DFT results

compound; symmetry; case; method; remark; result
GaN; -; N-N pair (N_{i}–N_{i}), charge +1, spin 1/2, about C1 symmetry, nucleus: Ga with 4 N at 1.85 to 2.01 Å and 2 Ga at 2.72 to 2.73 Å, 1.85 Å from the atom with the most spin; r2SCAN on HSE06 geometries; the sign means little, as η is near 1; quadrupole coupling eQVzz/h of ⁶⁹Ga 52.7 MHz
β-Ga2O3; C2/m; Ti on Ga's site next to a vacancy of Ga, charge 0, spin 1, on the Ga site with 4 O at a mean 1.84 Å and the Ga site with 4 O at a mean 1.84 Å, about C2h symmetry, nucleus: Ga with 4 O at 1.83 to 1.88 Å, 3.25 Å from the atom with the most spin, mean of 4 alike; r2SCAN on HSE06 geometries; -; "quadrupole coupling eQVzz/h of ⁶⁹Ga 14.6 MHz; net spin on the atom (in its Voronoi cell) -0.001 electrons"
InGaZnO4; P2/m, #10; N-Zn pair (N_{O}–Zn_{Ga}), Ga and Zn ordered in rows, charge +1, spin 1/2, on the O site with 2 Ga and 2 Zn at a mean 1.99 Å, about Cs symmetry, nucleus: Ga with 3 O at 1.84 Å and 1 N at 1.88 Å, 1.88 Å from the atom with the most spin; PBEsol on HSE06 geometries; this charge is never the stable one; "quadrupole coupling eQVzz/h of ⁶⁹Ga 15.4 MHz; net spin on the atom (in its Voronoi cell) 0.003 electrons"